First-principles data

WMo2Ru5 (Fmm2); r²SCAN; NN Mo–Ru separation 2.60 Å; NN W–Ru separation 2.68 Å